1. rhombohedral PbAl2ZrO6 (R32): rev-vdW-DF2 average electron effective mass 1.96 m₀
2. TaZrSe2 (P-6m2): rev-vdW-DF2 V/N 22 Å3/atom